First-principles data

## reaction WBr5(g) + 3/2 Si3H8(g) → WSi2(s) + 5/2 SiBr2(g) + 6 H2(g)
ωB97M(2) with measured sublimation enthalpies and rev-vdW-DF2's formation energy of the solid results
remark: the same calculation in ωB97M-V missed its lab check
ΔH$_{rxn}$(298 K): -1.29 eV

## single Cu adatom on a single pseudomorphic layer of Pd on Ru(0001)
transition-state theory on r²SCAN+rVV10 results
remark: not checked against measurements; the added element's arrangement is assumed; only a scale, as the barrier is under 3 kT
site-to-site jump frequency per path along the easiest direction at 250 °C: 2.2e+11 s⁻¹
site-to-site jump frequency per path along the easiest direction at 400 °C: 3.6e+11 s⁻¹

## gas-phase reaction Ta(NMe2)5 → Ta(NMe2)4 + NMe2
ωB97M-V//PBE0-D3(BJ) results
remark: not checked against measurements
bond dissociation enthalpy (BDE) at 298 K: 277.1 kJ/mol
ΔG (298 K, 1 bar): 209 kJ/mol
ΔG (500 K, 1 bar): 166 kJ/mol
ΔG (700 K, 1 bar): 124 kJ/mol

## Mo(110), with half a layer of O in threefold hollows (2×1), reaction Hf(NMe2)4 → C8H23HfN4* + H* (by C-H scission, on the surface's metal atoms; Hf(NMe2)4 = tetrakis(dimethylamido)hafnium), 1.12 nm² cell
RPBE//r²SCAN+rVV10 results
remark: r2SCAN+rVV10 missed its lab check on barriers; a lower path may exist; crowded by its periodic images; other bonds change too; the adsorbed molecule has a nearly broken bond
barrier height measured from the adsorbed state: 0.77 eV

## α-quartz silicon(IV) oxide in P3$_2$21, trigonal, B$_{\mathrm{Si}}$–P$_{\mathrm{Si}}$ pair, charge -1, spin 1/2, about C1 symmetry, nucleus: O with 1 B at 1.49 Å and 1 P at 1.60 Å, 1.6 Å from the atom with the most spin
r²SCAN on HSE06 geometries results
remark: this charge is never the stable one; in a test radical the isotropic part was over 25% off the all-electron value
isotropic hyperfine parameter a for ¹⁷O: -100 MHz
uniaxial hyperfine constant b of the oxygen-17 nucleus (A∥ = a + 2b): -35.5 MHz

## C16 Zr$_2$Ni in I4/mcm, tetragonal, r2SCAN-relaxed structure
r²SCAN + SOC results
ballistic-limit conductance per cross-sectional area, current crossing the (001) plane: 0.449 ×10¹⁵ S/m²
ballistic-limit conductance per cross-sectional area, current crossing the (100) plane: 0.510 ×10¹⁵ S/m²
ballistic-limit conductance per cross-sectional area, current crossing the (110) plane: 0.508 ×10¹⁵ S/m²
ballistic-limit conductance per cross-sectional area, current crossing the (101) plane: 0.482 ×10¹⁵ S/m²
ballistic-limit conductance per cross-sectional area, current crossing the (111) plane: 0.496 ×10¹⁵ S/m²

## amorphous In-Ga-Zn oxide (In:Ga:Zn = 3:1:2), In atom (bonded to 5 O; 3.89 Å from the defect) at an O vacancy (charge 0; the missing O was bonded to 1 In, 2 Ga and 1 Zn; nearest metals In at 1.7 Å, Ga at 2.0 Å, Zn at 2.1 Å, Ga at 2.2 Å and In at 3.7 Å)
HSE06 on r²SCAN geometries results
remark: such values missed their lab check, which had only other elements; a learned potential made the glass; it may ionize in a larger cell
¹¹⁵In NQCC (C_Q): 98 MHz

## individual ruthenium atom adsorbed on TiN(111) with a full oxygen adlayer continuing the nitrogen sublattice
RPBE results
remark: the same calculation in r2SCAN+rVV10 missed its lab check on metal adatoms; an idealized termination
adsorption energy relative to the free atom (negative = bound): -2.107 eV